First-principles data

Within PBEsol on r2SCAN geometries, Rh interstitial in a-GeO2 (net charge +2, Fermi energy at midgap, cell average over ground-state sites) (remark: not checked against measurements; a learned potential made the glass) is found to have a solution energy referenced to bulk Rh of 2.73 eV and a formation energy with μ_Rh set to the energy of an isolated Rh atom of -3.94 eV.
One triplet O2 molecule in a-Nb2O5 (deepest energy well in a single cell, centered 2.83 Å from the closest atom of the undisturbed matrix, with a closest contact of 2.82 Å between O and Nb) was studied in r2SCAN on r2SCAN+rVV10 geometries (remark: not checked against measurements; a learned potential made the glass; the search can miss sites where the gas takes an electron or reacts), where its incorporation energy relative to the isolated gas species (negative if bound) equals -0.15 eV.